Calculated properties

Crystal; Theory; Remark; E_ads at the most favorable site, referenced to the isolated atom, positive for binding [eV]
lone K atom on a substrate-free pristine 1T-PtSe2 single layer; rev-vdW-DF2 on r²SCAN+rVV10 geometries; the same calculation in r2SCAN+rVV10 missed its lab check; 1.79